Computed values

| crystal | space group | case | theory | remark | result |
|---|---|---|---|---|---|
| methyl-functionalized amorphous SiO2 (model of SiOCH) with 2.8 Si-CH3/nm² and 1.4 OH/nm² | - | reaction O-H* + BuCN → O-(BuCN·H)* (BuCN = pentanenitrile), 1.45 nm² supercell, gas pressure 10 Pa | transition-state theory on ωB97M-V//r²SCAN+rVV10 | r2SCAN+rVV10 missed its lab check on sticking probabilities; one patch of a glass that a learned potential made; the product can fall back, so it assumes a further step that takes 1 s; the slab may have a lower form | log10 of the net turnover frequency in s⁻¹ at 150 °C, neglecting competing reactions -17.8; log10 of the net turnover frequency in s⁻¹ at 250 °C, neglecting competing reactions -14.6; log10 of the net turnover frequency in s⁻¹ at 350 °C, neglecting competing reactions -12.4; log10 of the net turnover frequency in s⁻¹ at 450 °C, neglecting competing reactions -11.4 |
| dissociation of an isolated Ta(O)H2 molecule into TaH2 and O⁻ upon capture of a free electron | - | - | r²SCAN-D4//ωB97X-D3(BJ) | not checked against measurements; a ground state's spin is unsure | thermodynamic threshold energy at 0 K 7.11 eV |
| rocksalt-structured GaN with 16.7% of its cation sites taken by Zn and 8.33% by Ta | - | fully relaxed Ga36Zn8Ta4N48 supercell, one special quasi-random structure | PBEsol | the same calculation in r2SCAN+rVV10 missed its lab check | energy relative to the wurtzite phase 653.4 meV per formula unit |
| m-HfO2 (111) slab in vacuum (P21/c, 5 cation layers) | - | NH3 adsorbed on both faces, 1 per 49 Å² on each | r²SCAN on r²SCAN+rVV10 geometries | not checked against measurements; sensitive to the arrangement of H | unsigned vacuum potential jump ΔV_vac between opposite faces 0.00 eV |
| AsH3 adsorbed on bare anatase TiO2(101) | - | coverage 0.86 per nm², intact | rev-vdW-DF2//r²SCAN+rVV10 | not checked against measurements | adsorption energy, defined as E(adsorbate/surface) − E(surface) − E(free adsorbate) -0.47 eV |
| am-InGaZnO4 | - | In atom (bonded to 6 O; 2.72 Å from the defect) at an O vacancy holding one H (charge +1; as H on metal; the missing O was bonded to 3 In and 1 Ga; nearest metals In at 2.2 Å, Ga at 2.3 Å, In at 2.3 Å, In at 2.7 Å and Ga at 3.6 Å) | HSE06 on r²SCAN geometries | such values missed their lab check, which had only other elements; a learned potential made the glass | indium-115 quadrupolar coupling C_Q 234 MHz |
| amorphous In-Ga-Zn-O (In:Ga:Zn = 2:1:1) | - | O atom (bonded to 2 In and 1 Ga; 3.74 Å from the defect) at interstitial H (charge -1; as a hydroxyl; nearest metals Ga at 2.3 Å, Zn at 2.5 Å, In at 2.7 Å, In at 2.8 Å and Zn at 2.8 Å) | LAK on r²SCAN geometries | such values missed their lab check; a learned potential made the glass; it may ionize in a larger cell; metals trap two of the electrons, and in HSE06 such forms are almost never as stable as charge +1; includes a lasting rearrangement of the glass | C_Q(¹⁷O) 3.98 MHz |
| Al3Ni | Pnma | interstitial Cl | r2SCAN | a host atom left its site as it relaxed | ΔV_rel, 192-site supercell 21.6 Å^3; d_min(defect–Al) 2.25 Å |
| CHCHC adsorbed on Al-terminated Al3Ti(110) | - | - | optB88-vdW//rev-vdW-DF2 | the same calculation in rev-vdW-DF2 missed its lab check | energy of formation from CH4(g) and H2(g) 3.55 eV |
| the reaction Ti(CH3CH(CH3)O)2* + H* → Ti(CH3CH(CH3)O)* + CH3CH(CH3)OH* on Si-terminated C49-TiSi2(021) (axes a < c < b) | - | - | r²SCAN+rVV10//rev-vdW-DF2 | the same calculation in rev-vdW-DF2 missed its lab check; the surface itself rearranges; only an estimate, as no saddle converged | E_act vs. separately adsorbed reactants 1.73 eV |
| Si(100)-(2×1), with one I on each dimer atom | - | etch step (*Si)2(*SiI)SiI + I(g) → (*Si)2SiI2 + *SiI• (I• breaking the Si-Si dimer bond), 1.18 nm² cell | RPBE//r²SCAN+rVV10 | r2SCAN+rVV10 missed its lab check on barriers; a higher saddle may lie on the way; includes the strain of a crowded layer; semilocal DFT tends to lower or remove radicals' barriers; the saddle may be that of another motion; without the halogen atom's spin-orbit coupling | TS energy relative to separated reactants 1.97 eV |
| bare W(100) | - | one impact of a neutral 15 eV He atom, incident along the normal, on a line that passes 1.87 Å from W at the top and 1.94 Å from W at the top, slab at 0 K, depths below the host's highest atom, negative above it | r²SCAN molecular dynamics | one trajectory, not a mean | slab kinetic energy at 15.4 fs 0.34 eV; slab kinetic energy at 18.5 fs 0.97 eV; slab kinetic energy at 24.3 fs 1.10 eV; slab kinetic energy at 26.9 fs 1.05 eV; slab kinetic energy at 29.4 fs 0.99 eV; slab kinetic energy at 34.4 fs 0.84 eV |
| neutral Mg atom interacting with a neutral Pd atom in vacuum | - | most stable electronic state found, E = 0 for the dissociated atoms | scalar-relativistic PBE0 | not checked against measurements | potential energy of interaction with the atoms 0.5 Å apart 1062.4 eV; potential energy of interaction with the atoms 0.6 Å apart 602.7 eV; potential energy of interaction with the atoms 0.7 Å apart 362.2 eV; potential energy of interaction with the atoms 0.8 Å apart 227.2 eV; potential energy of interaction with the atoms 0.9 Å apart 145.5 eV; potential energy of interaction with the atoms 1 Å apart 93.28 eV |
| gas-phase reaction MoCl4(thf)2 → MoCl3(thf)2 + Cl | - | thf: tetrahydrofuran | a collision-limit estimate on r²SCAN-D4//PBE0-D3(BJ) | not checked against measurements | upper limit of log10 k∞ (k∞ in s⁻¹) at 200 °C -16.3; upper limit of log10 k∞ (k∞ in s⁻¹) at 300 °C -10.5; upper limit of log10 k∞ (k∞ in s⁻¹) at 400 °C -6.3 |
| gas-phase reaction RhI → Rh + I | - | - | r²SCAN-D4//PBE0-D3(BJ) | not checked against measurements; spin-orbit coupling is treated only roughly; a ground state's spin is unsure; the program warned about an electronic state | BDE at 298 K 297.1 kJ/mol |
| C solute atom at a CSL interface of Mo(110) and Ru(0001) | - | 1 solute per 1.05 nm², 15:16 surface unit cell match, twist angle 24.7°, Ru strain 3% and 0.9% | r2SCAN | this method missed its lab check; an idealized interface, with no sites tried inside the Ru | Rice-Wang change in work of separation per solute atom, solute on the Mo fracture surface (negative if embrittling) -0.45 eV; change in work of separation per unit area (solute on the Mo fracture surface) -0.07 J/m2 |
| gas-phase dissociative electron attachment e⁻ + Et2S2 → CH3CH2SS⁻ + C2H5 | - | parent molecule: diethyl disulfide | PBE0-D3(BJ)//ωB97X-D3(BJ) | not checked against measurements | thermodynamic threshold energy at 0 K 0.77 eV |
| NH2 adsorbed on NH-precovered Mo(110) with 7.1 NH per nm² | - | lateral cell area: 1.12 nm² | RPBE//rev-vdW-DF2 | the same calculation in rev-vdW-DF2 missed its lab check on clean surfaces; the layer has a lower arrangement that the search missed; the search may have missed a lower arrangement of the layer | energy of formation from NH3(g) and H2(g) -0.44 eV; ΔE_ads relative to the clean surface (positive = weaker adsorption) 0.29 eV |
| tetragonal (P42/nmc) Hf0.5Zr0.5O2 with Ga on 6.25% of the cation sites, Sc on 6.25% of the cation sites and compensating vacancies on 3.12% of the O sites | - | stress-free, one quasi-random Hf14Zr14Ga2Sc2O62 cell | LDA | not checked against measurements | average high-frequency dielectric constant ε_∞ 5.28 |
| β-Si3N4 | P63/m | vacancy of N next to a vacancy of Si, charge 0, spin 1/2, on the N site with 3 Si at a mean 1.73 Å, about Cs symmetry, nucleus: Si with 4 N at 1.71 to 1.75 Å, 1.71 Å from the atom with the most spin, mean of 2 alike | HSE06 | the isotropic part lacks core polarization | Fermi-contact hyperfine coupling a for silicon-29 29.3 MHz; ²⁹Si dipolar hyperfine coupling T (A∥ = a_iso + 2T) -1.56 MHz |
| amorphous In-Ga-Zn-O (In:Ga:Zn = 1:2:1) | - | O atom (bonded to 1 In and 2 Ga at 1.85 to 2.10 Å) (the higher in coupling of 2 such), melt-quench model no. 2, without defects | HSE06 on r²SCAN geometries | such values missed their lab check; a learned potential made the glass | C_Q(¹⁷O) 5.41 MHz |
| the N-terminated rock-salt TiN(111) / fcc Ir(111) junction | - | listed from the bottom up, matched at 13:16 surface cells, strained by up to 0.4%, each crystal's close-packed rows turned from the last one's by 14° | PBEsol + Landauer transport | the same calculation in r2SCAN missed its lab check on sharp joins of pure metals; an idealized interface | area-normalized resistance 1.46 fΩ m²; average reflection probability for electrons incident from the lower TiN 63.9 %; 1 − T̄ for electrons incident from the upper Ir (T̄ = mean transmission probability) 75.0 %; ballistic Landauer conductance per unit area 0.4768 ×10¹⁵ S/m² |
| VCl4 adsorbed on bare Cu(111) | - | coverage 1.14 per nm², intact | rev-vdW-DF2 | - | shortest bond length between an V atom of the adsorbate and an Cu atom of the surface 2.36 Å |
| monoclinic HZO | No. 4 | F dopant on an O site (F_O), ordered alloy, Wyckoff position 2a, neighbors: 2 Zr + 1 Hf + 1 O, mean distance 2.21 Å | DD-RSH-CAM | a charge may not be stable; the carriers may be the host's own; this method missed its lab check | (0/−) charge transition level above the VBM 6.10 eV; (0/−) charge transition level below the CBM 0.64 eV |
| diffusive transport of aluminum along the Cu(111)/TiN(111) coincidence interface (TiN terminated by N) | - | commensurate 4:3 interface supercell, rotated 30°, TiN strained -2.4%/-2.4% | PBEsol | the same calculation in r2SCAN missed its lab check; an idealized interface | E_segr vs the solute in its ground-state site in bulk Cu (<0 = bound) -0.63 eV |
| α-aluminum oxide | - | Sb dopant on an Al site (Sb_Al), using elemental reference phases for the atomic chemical potentials | HSE06 | not checked against measurements | formation energy with the Fermi level at midgap 8.58 eV; ground-state defect charge for E_F − E_V = E_g/2 2 e; defect formation energy ΔH_D,q (q = +2, E_F = E_V) 0.47 eV; defect formation energy ΔH_D,q (q = 0, E_F = E_V) 8.84 eV; defect formation energy ΔH_D,q (q = -1, E_F = E_V) 15.65 eV; defect formation energy ΔH_D,q (q = -2, E_F = E_V) 22.55 eV |
| amorphous SiC:H with a hydrogen content of 42 at.% (simulation cell Si40C44H60) | - | reaction Si-Si + H2 → Si-H + H-Si of one molecule with one Si-Si bond, at one 2.28 Å bond picked as typical, with the attacked Si bonded to 2 C and 2 Si, and the leaving Si to 3 C and 1 Si at angles of 103°, 112° and 117° to the bond, in the product | r²SCAN+rVV10 | the glass is a bond-switching model | net charge on the attacked Si by Bader partitioning 2.17 e; q_Bader(leaving Si) 2.70 e; partial charge (Bader) on the attacking H of the molecule -0.67 e; atoms-in-molecules (AIM) net charge of the transferred hydrogen -0.70 e |
| gas-phase dissociative ionization e⁻ + In(C5Me5)Me2 → In(C5Me5)Me⁺ + CH3 + 2 e⁻ | - | - | PBE0-D3(BJ)//ωB97X-D3(BJ) | not checked against measurements | thermodynamic threshold energy at 0 K 7.74 eV |
| SiFN(CH3)2* → N(CH3)2* + SiF* on Si-terminated TaSi2(10-12) | - | - | harmonic transition-state theory on RPBE//rev-vdW-DF2 | - | log10 k_fwd (s⁻¹) at 200 °C 10.3; log10 k_fwd (s⁻¹) at 300 °C 10.8; log10 k_fwd (s⁻¹) at 400 °C 11.2; log₁₀(k_−1/s⁻¹), reverse step, per site with θ = 1 for each reacting adsorbate, T = 300 °C 9.4 |
| monoclinic gallium(III) oxide | - | Tc-on-Ga substitution, Ga sublattice position coordinated by 6 O atoms, mean separation 2.00 Å, total spin magnetization 2 μB (charge state +2), 3 μB (charge state +1) | DD-r²SCAN | such values missed their lab check | emission linewidth at 0 K for electron capture by the +2 charge state 0.57 eV |
| third intermediate in the aqueous cleavage of the Ga-O bond of Ga(OH)2(H2O)-OZn(OH)(H2O)2 (a cluster model of an oxide of In, Ga, Zn or Sn, such as IGZO or ITO) by oxalic acid | - | 3 further explicit waters, etchant at 1 mol/L, a path on which the metal first binds the new group; at this point: with the bond whole and a new group other than water on the metal | ωB97M-V/SMD//B3LYP-D4 | - | Ga-O Wiberg bond order (bond to the leaving group) 0.31; q_IAO(central Ga) 1.35 e; intrinsic atomic orbital (IAO) charge of the departing oxygen -0.76 e |
| gaseous SiH2(NSi2H6) | - | name: (disilylamido)dihydridosilicon | ωB97M-V//ωB97X-D3(BJ) | not checked against measurements | vertical IE 7.68 eV; adiabatic ionization potential 6.50 eV; vertical first electron affinity 0.91 eV; adiabatic EA 1.80 eV; anion VDE 2.61 eV |